Formula  Case  Theory  Remark  log10(net TOF / s⁻¹) at 150 °C, without competing reactions  log10(net TOF / s⁻¹) at 250 °C, without competing reactions  log10(net TOF / s⁻¹) at 350 °C, without competing reactions  log10(net TOF / s⁻¹) at 450 °C, without competing reactions
amorphous SiO₂ slab bearing 4.1 surface Si-CH₃ groups per nm²  reaction MoOCl4 → MoOCl4* (with its Mo=O added across a bond of the surface's Si, which opens), surface cell area 1.45 nm², p = 10 Pa  transition-state theory on rev-vdW-DF2//r2SCAN+rVV10  this method missed its lab check on sticking probabilities; an unconfirmed saddle; may include the release of crowding strain; one patch of a glass that a learned potential made; the product can fall back, so it assumes a further step that takes 1 s; the slab may have a lower form; with estimated vibrations  -19.6  -18.4  -17.6  -17.0